DFT results

r2SCAN run on Nb2GeSiSb2 (space group P-4m2) finished: ε′(633 nm) = 21, dielectric loss factor ε″ at 633 nm wavelength = 17
r2SCAN+U run on Ac2NiOsO8 (space group P-1) finished: electron effective mass for density of states calculations = 4.1 m_e, CB effective density of states at 300 K = 2.1e+20 per cm³, spacing of the two lowest conduction bands in the spin channel of the CBM = 0.01 eV, hole effective mass = 1.9 m_e, DOS effective mass m*_DOS (holes) = 2.1 m_e, effective density of states for holes at T = 300 K = 7.7e+19 per cm³